Simulation summary

According to r2SCAN+rVV10, the band of the rock of CH3 bonded to Si (mixed with the antisymmetric Si-C stretch of CH3 bonded to Si; the 2nd highest in wavenumber of 3 such; 6 modes per cell) on SiO₂ (amorphous, surface OSiMe3: 2.1 nm⁻², surface OH: 2.1 nm⁻²) (cell area 1.5 nm²) (remark: such values missed their lab check in r2SCAN+rVV10; one small patch, and a learned potential made the glass) has a harmonic wavenumber (intensity-weighted mean) of 767 cm-1 and a harmonic wavenumber with D in place of H of 624 cm-1.